We ran rev-vdW-DF2//r2SCAN+rVV10 on initially unpassivated GaN(10-10) with chlorine adsorbed to an areal density of 4.1 atoms/nm² (0.99 nm² cell) and found that its shift of the vacuum level from the unmodified surface (against the potential deep in the slab) is 0.83 eV.

When initially bare tetragonal SrTiO3(001), SrO-ended, after replacing 14.9 O per nm² by S (1.21 nm² cell) is calculated with HSE06//r2SCAN+rVV10 (remark: a rebuilt layer, which a real surface needn't reach; the slab may be too thin), the shift of the vacuum level from the unmodified surface (against the potential deep in the slab) is 2.81 eV.

When 2.0 HCl nm⁻² on initially bare Si(111) with the (2×2) adatom–rest-atom reconstruction (1.53 nm² cell) is calculated with rev-vdW-DF2//r2SCAN+rVV10 (remark: a rebuilt layer, which a real surface needn't reach; r2SCAN+rVV10 missed its lab check on level shifts), the shift of the vacuum level from the unmodified surface (against the potential deep in the slab) is 0.26 eV.

When the initially bare bixbyite Y2O3(111) surface after replacement of 4.6 O/nm² with Br (2 Br per O replaced) (1.94 nm² cell) is calculated with rev-vdW-DF2//r2SCAN+rVV10 (remark: a rebuilt layer, which a real surface needn't reach), the shift of the vacuum level from the unmodified surface (against the potential deep in the slab) is 1.34 eV.

When α-quartz SiO2(10-10) with 7.6 vicinal silanols per nm², after replacing 0.8 OH per nm² by F (1.31 nm² cell) is calculated with rev-vdW-DF2//r2SCAN+rVV10, the shift of the vacuum level from the unmodified surface (against the potential deep in the slab) is 0.09 eV.

We ran RPBE//r2SCAN+rVV10 on 1L MoS2, adsorbed chlorine at an areal density of 8.6 atoms/nm² (1.40 nm² cell) (remark: a rebuilt layer, which a real surface needn't reach) and found that its shift of the vacuum level from the unmodified surface (against the potential deep in the slab) is 0.46 eV.

When the initially bare (001) surface of monoclinic WO3 with sulfur replacing 0.9 oxygen atoms per square nanometer (1.08 nm² cell) is calculated with RPBE//r2SCAN+rVV10, the shift of the vacuum level from the unmodified surface (against the potential deep in the slab) is -0.20 eV.

We ran RPBE//r2SCAN+rVV10 on Ge(111), with one H on each top Ge atom, after adsorbing 14.4 O per nm² (1.25 nm² cell) (remark: a rebuilt layer, which a real surface needn't reach; r2SCAN+rVV10 missed its lab check on level shifts) and found that its shift of the vacuum level from the unmodified surface (against the potential deep in the slab) is 0.84 eV.